[DFT-PBEsol] α-cristobalite SiO2(101) surface with 4.9 single silanol groups per nm², band of the Si-O stretch of OH bonded to Si (2 modes per cell) at the reacting site after the step O-MoCl4* + H2O → O-MoCl3(OH)* + HCl (earlier: MoCl5 binds at O-H and loses Cl as HCl), cell area 1.6 nm² (remark: not checked against measurements; the product may have lower forms): surface-normal component of the infrared intensity per cell = 19 km/mol
[r2SCAN+rVV10] amorphous InGaZnO4 with 6.9 OH per nm², band of the bend of OH bonded to Ga (the lower in wavenumber of 2 such; one mode per cell) at the reacting site after the step O-H* + AlMe3 → O-AlMe2* + CH4, 1.2 nm² cell (remark: not checked against measurements; one small patch, and a learned potential made the glass; the product may have lower forms): surface-normal component of the infrared intensity per cell = 22 km/mol